First-principles data

MACE-MPA-0 (machine-learned potential) predicts that Ag substituting for Pd in Pt3PdSi4 (space group Pm) (1 in 4) has a ΔE_sub of 2.1 eV.